Simulation summary

Crystal & Symmetry & System & Theory & Remark & ΔE$_f$ [eV atom⁻¹] \\
\hline
C$_4$CrHf$_2$Ti & C2/m, no. 12 & - & MACE-MPA-0 (machine-learned potential) & - & -0.6 \\
AlGaIn4Sb6 & P3m1 & - & GGA-PBEsol & - & -0.1 \\
BC$_3$K$_2$N$_3$ & Fdd2, no. 43 & - & HSE & - & -0.2 \\
GeSSe & P21/c & - & SCAN+rVV10 & doubtful: it includes the strain energy of another functional's geometry & -0.3 \\
HfV2Ga4 & I4/mmm & - & PET-OMAD-S (machine-learned potential) & - & -0.4 \\
ISY & Pmmn, no. 59 & 2D slab, 1 layer & LDA & doubtful: it includes the strain energy of another functional's geometry & -2.1 \\
Ag$_2$BaSe$_4$Si & I$\bar{4}$2m, no. 121 & - & WC & doubtful: it includes the strain energy of another functional's geometry & -0.8 \\
Rh$_2$Sn$_2$Sr & I4/mmm, no. 139 & - & HSE & doubtful: it includes the strain energy of another functional's geometry & -0.8 \\
Ag$_4$Au$_4$Sn & Imm2, no. 44 & - & GGA-PBEsol & - & -0.1 \\
MnFe3Zn2Al2 & Fmmm & - & PET-OMat-S (machine-learned potential) & doubtful: it relaxed to a cell whose proportions differ from the given one's by over 8% & -0.1 \\
Ag$_2$SSe$_2$Sn & Cmc2$_1$, no. 36 & - & rMS-RPBEl & doubtful: it includes the strain energy of another functional's geometry & -0.1 \\
Hf2Co2In & P4/mbm & - & r²SCAN+rVV10 & - & -0.3 \\
CaMg2Cu4 & I4/mcm & - & HSE & doubtful: it includes the strain energy of another functional's geometry & -0.1 \\
Mg2ZnAl3Sb3Te3 & Cm & - & r²SCAN & - & -0.5 \\
tetragonal OSn & - & 2D slab, 1 layer & r²SCAN+D3(BJ) & - & -1.3 \\
Ac4Ag4O4SeS3 & I4mm & - & HSE & - & -2.1 \\